Calculated properties

According to r2SCAN, K<sub>4</sub>MgMn<sub>3</sub>F<sub>12</sub> (No. 229) has a largest spin moment on one atom of 4.610 μB.
According to PBE+U, BaCu<sub>3</sub>Mn<sub>4</sub>O<sub>12</sub> (No. 204) has a largest spin moment on one atom of 3.810 μB.
At the PBE level, LaNi<sub>6</sub>Si<sub>4</sub> (No. 187) shows a largest spin moment on one atom of 0.000 μB.
At the PBE level, Lu<sub>2</sub>Fe<sub>21</sub>B<sub>6</sub> (No. 225) shows a largest spin moment on one atom of 2.570 μB.
According to PW91, CdNiO<sub>2</sub> (No. 227) has a largest spin moment on one atom of 1.516 μB.
At the r2SCAN+rVV10 level, AlFe<sub>3</sub>O<sub>6</sub> (No. 146) shows a largest spin moment on one atom of 4.016 μB.
According to LDA, Th<sub>2</sub>MnN<sub>3</sub> (No. 12) (remark: doubtful: differences from other cells or methods may come from unequal k-meshes, smearings or other settings) has a largest spin moment on one atom of 1.044 μB.
At the PW91 level, Gd<sub>2</sub>O<sub>3</sub> (gadolinium sesquioxide) (No. 164) (lattice fixed to that of La<sub>2</sub>O<sub>3</sub>) shows a largest spin moment on one atom of 6.910 μB.